When Hf3GaO (Cmcm, orthorhombic) is calculated with PBEsol, the average volume per atom is 16 A^3/atom.
We ran rev-vdW-DF2 on HfTaTe2Se2 (P2/m, monoclinic) and found that its average volume per atom is 26 A^3/atom.
We ran SevenNet-0 (machine-learned potential) on Mg2PdH4 (I4/mmm, tetragonal) and found that its average volume per atom is 9 A^3/atom.
We ran PBEsol on Sc4Al2As5Se (P1, triclinic) and found that its average volume per atom is 19 A^3/atom.
We ran PBEsol on ScAuAg (I4mm, tetragonal) and found that its average volume per atom is 18 A^3/atom.
We ran MACE-MPA-0 (machine-learned potential) on Y8O3N3 (C222, orthorhombic) and found that its average volume per atom is 17 A^3/atom.
We ran r²SCAN on Mn2PtCu (F222) (remark: not the ground state) and found that its average volume per atom is 14 A^3/atom.
We ran r2SCAN+D4 on Cu3Si2 (R-3m, rhombohedral) and found that its average volume per atom is 12 A^3/atom.
We ran r²SCAN on CuGaOS (P21/c) and found that its average volume per atom is 17 A^3/atom.
When Fe3PdNi6 (P2_1/m, monoclinic) is calculated with r²SCAN, the average volume per atom is 11 A^3/atom.
When Nb2Pt2Ag3Pd5 (Cm, monoclinic) is calculated with HSE06, the average volume per atom is 16 A^3/atom.
When PdCuAu6 (I4/mmm, tetragonal) is calculated with r²SCAN, the average volume per atom is 17 A^3/atom.